Calculated properties

Y2FeC4 (Ibam), (010) slab, Y termination above C by r2SCAN meta-GGA → surface energy 0.96 J m-2
Mg1.8Zn0.2PN3 (Cmc21), substitutionally disordered alloy by HSE06 hybrid DFT → theoretical band-gap energy (incl. SOC) 4.92 eV, theoretical minimum of Ec(k) − Ev(k) over the k-points evaluated 5.80 eV, theoretical band gap bowing parameter 0.68 eV
Ba4Hf3O10 (I4/mmm), K_{Ba} defect, reduced coordinates (0, 0, 0.3), position 4e by r2SCAN with HSE06 band edges → (-/0) defect level above the top of the valence band 0.70 eV, (-/0) defect level below the bottom of the conduction band 4.49 eV
α-PbO2-type TiO2, V_{Ti} defect by HSE06 hybrid DFT → (+/2+) defect level above the top of the valence band 0.18 eV, (+/2+) defect level below the bottom of the conduction band 4.01 eV, (4-/+) defect level above the top of the valence band 1.59 eV, (4-/+) defect level below the bottom of the conduction band 2.60 eV